First-principles data

At the r²SCAN level, PdCu3Al8 (Pm-3m, No. 221) (spin-orbit: if heavy) shows a resistivity at 300 K of a square wire 8 nm wide in r2SCAN, with any correction for spin-orbit coupling of 18.6 μΩ cm and a thermal conductivity of the electrons at 300 K of 115 W/(m K).